DFT results

Al diffusion along the coincidence interface of Cu(111) with two sheets of 2H-MoS2, matched at 19:12 surface cells, rotated by 6.6°, MoS2 strained by -0.2% and -0.2%
functional: RPBE+D4
remark: the same calculation in r2SCAN missed its lab check; an idealized interface
segregation energy referenced to the solute's lowest-energy site in bulk Cu (negative values favor segregation): 0.04 eV

SnS-type monolayer SnGeTe2 with Ge and Te in the upper half and Sn and Te in the lower half, relaxed from a polar start
functional: r²SCAN
remark: not checked against measurements; another form is lower than the polar one
VBM relative to the vacuum level above: -4.562 eV
E_C − E_vac,top: -3.494 eV

gas-phase dissociative ionization e⁻ + SbMe2(NHtBu) → SbMe(NHtBu) + CH3⁺ + 2 e⁻
functional: ωB97M-V//ωB97X-D3(BJ)
remark: not checked against measurements
thermochemical threshold at 0 K: 12.18 eV

the reaction CH3CH2I* → CH3CHI* + H* on Ru(0001) precovered with 1.3 cod per nm², 1.59 nm² cell, cod: 1,5-cyclooctadiene
functional: rev-vdW-DF2
remark: a lower path, on which other bonds change too, may exist; a reactant or product has no intact minimum; further bonds break past the saddle
C-H bond length in the transition state (breaking bond): 1.43 angstrom
magnitude of the TS imaginary frequency with the slab atoms held fixed: 882 cm⁻¹
net QTAIM charge on the adsorbate in the transition state: -0.13 e
ΔZPE‡ (forward): -0.15 eV

bare Si(111) reconstructed 2×2 with adatoms and rest atoms, O atom (bonded to C, and to Si of the surface) of intact adsorbed acetic acid, coverage 0.65 per nm²
functional: HSE06 ΔSCF on r2SCAN+rVV10 geometries
remark: the real surface's full reconstruction is left out; at best metastable, as a reacted form is lower; a bond of the surface opens
E_B(O 1s) (adsorbate-free surface E_vac = 0, calibrated to one experimental line): 536.08 eV

cubic diamond (carbon), (As_C + N_C) complex, charge +1, spin 1/2, about Cs symmetry
functional: DD-PBE0 on HSE06 geometries
spin population summed over all As atoms: 0.01 electrons
spin population summed over all C atoms: 0.83 electrons
spin population summed over all N atoms: 0.17 electrons

unpassivated hexagonal La2O3(0001), etch step *OH + *OH → *O + H2O(g) (H2O forming from OH and a neighbouring OH; once the site has reacted with 2 HF), 1.20 nm² cell
functional: r2SCAN+rVV10
remark: not checked against measurements; other bonds change too; the initial surface may have a lower form
ΔE_rxn (to separated products): 1.32 eV
energy change to the adsorbed products prior to desorption: 0.51 eV

HfO2/SiO2 gate stack on Si(110), Si atom (bonded to 4 O at 1.60 to 1.73 Å; 2.3 Å from the defect's centre; 1.1 Å into the amorphous SiO2 from the Si/SiO2 interface at the channel's lower face) at interstitial H (charge +1; 1.5 Å into the amorphous SiO2 from the Si/SiO2 interface at the channel's lower face) in a stack
functional: PBEsol ΔSCF on HSE06 geometries
remark: atoms' shifts narrowly missed their lab check; one small model of the interface; the frozen core made Si's shifts 12% too large in test molecules
ΔBE (Si 2p, same atom, with defect minus without): 0.96 eV
Si 2p binding-energy shift excluding final-state screening, vs. the same atom with no defect: 1.00 eV
Si 2p ΔBE, final-state part (with defect minus without, same atom): -0.04 eV

(001) surface of monoclinic HfO2, hydroxylated with 7.6 bridging OH per nm², reaction O-AlEt2* + H2O → O-AlEt(OH)* + C2H6 (co-reactant's ligand exchange; following O-H* + AlEt3 → O-AlEt2* + C2H6; the grafted Al is bonded to two O of the surface), 1.06 nm² cell
functional: r2SCAN+rVV10
new Al-O bond length in the product: 1.80 angstrom

cubic gallium monoarsenide, (Ga_As + Zn_Ga) complex, in its lowest form at each charge
functional: DD-r2SCAN
relaxation volume (charge state -1, electron reservoir at the VBM): 6.4 Å^3
relaxation volume at charge -1, Fermi level at the bottom of the conduction band: -11.8 Å^3
strain derivative of the defect formation energy, dE_f/dε, for biaxial tension in the (001) plane, q = -1, E_F at the VBM: -34 meV/%
strain derivative of the defect formation energy for uniaxial stress along [110] (tensile strain positive), charge state -1, E_F at the VBM, minimum over defect orientations: -49 meV/%
maximum strain derivative of the defect formation energy over orientations, uniaxial tension along [110], charge state -1, Fermi level at the VBM: 15 meV/%

amorphous In-Ga-Zn oxide (In:Ga:Zn = 1:3:2), O vacancy holding two H (charge +2)
functional: r²SCAN
remark: not checked against measurements; a learned potential made the glass; without the cell's charged background, about 0.2 eV higher per unit of positive charge; with the core hole its sign may differ; some sites include a lasting rearrangement of the glass
site-averaged initial-state chemical shift of the O 1s binding energy (mean for O up to 4 Å from the defect, OH groups excluded, relative to their own defect-free values, 8 defect sites): 0.19 eV
initial-state O 1s core-electron binding energy shift (ΔCEBE) from the same atoms in the defect-free host, averaged over non-hydroxyl O within 4 Å of the defect, minimum of 8 sites sampled: 0.06 eV
initial-state O 1s BE shift (avg. over non-OH O within 4 Å of the defect vs. same atoms without it, max. of 8 sites): 0.34 eV

interfacial Mo at coincident Rh(111)/w-AlN(000-1) (N-terminated), most stable site, one solute atom per 0.75 nm², matched at 4:3 surface cells, rotated by 30°, AlN strained by -0.1% and -0.1%
functional: r²SCAN
remark: an idealized interface, with no sites tried inside the AlN
nearest Rh neighbour distance from the Mo solute: 2.57 angstrom
Bader charge on the Mo solute atom: 1.11 e
local magnetic moment of the Mo solute from Hirshfeld analysis: 0.00 μB
Voronoi cell volume of the Mo solute: 13.4 Å^3

a free-standing (111) film of 6 cation layers cut from polar orthorhombic (Pca21) HfO2, polar axis c, with 1 × (OH⁻ added on the positive face and H⁺ added on the negative face), doped with 2 La for Hf and 1 O vacancy per 45 Å² cell, dopants in the outermost cation layer at the polarization's positive face
functional: r2SCAN on r2SCAN+rVV10 geometries
remark: not checked against measurements
La doping energy ΔE with uptake of La2O3 (hexagonal) and release of HfO2 (monoclinic): -1.065 eV per La

Ge on Hf's site near the interface of monoclinic HfO2(001) on amorphous SiO2, 0.5 Å into the monoclinic HfO2 from interface 2, at a site bonded to 7 O
functional: HSE06
remark: one site in one model; a metastable level; includes a wider rearrangement of the stack; this method missed its lab check
(+1/0) charge transition level above the VBM of monoclinic HfO2: 0.64 eV
(+1/0) CTL below the CBM of m-HfO2: 5.05 eV
+1/0 CTL referenced to the VBM of amorphous SiO2: 1.25 eV
energy from the +1/0 transition level up to the amorphous SiO2 CBM: 6.22 eV

Au at the coincidence-lattice interface between Cu(111) and Si-terminated 3C-SiC(111), one solute atom per 0.72 nm², matched at 13:9 surface cells, rotated by 13.9°, SiC strained by -1.4% and -1.4%
functional: GGA-PBEsol
remark: not checked against measurements; an idealized interface, with no sites tried inside the SiC
impurity segregation energy from substitutional solution in bulk copper, energetically most favourable site (negative if bound): -0.33 eV

amorphous mixed oxide of indium, gallium and zinc in the atomic proportions 10:1:1, In atom (bonded to 6 O at 2.11 to 2.34 Å), defect-free, quenched sample 7
functional: LAK on r2SCAN geometries
remark: such values missed their lab check, which had only other elements; a learned potential made the glass
indium-115 quadrupolar coupling C_Q: 226 MHz